Computed values

compound; system; method; remark; binding energy Eb of the gallium 2p3/2 level with respect to the vacuum level of the surface without adsorbates (calibrated to one measured line) [eV]
clean (101̄0) surface of GaN; "surface Ga atom (bonded to 3 N, and to C of the adsorbate; 0.2 Å above the adsorbate-free surface's top heavy atom) beside reacted AlMe2Cl (split into CH3AlCl (on Ga and N) and CH3 (on Ga)), surface coverage 1.01 nm⁻²"; r2SCAN ΔSCF on r2SCAN+rVV10 geometries; "its lab check passed, but had no case like this; its calibration, in a metal, may not carry over; other products may be lower"; 1121.59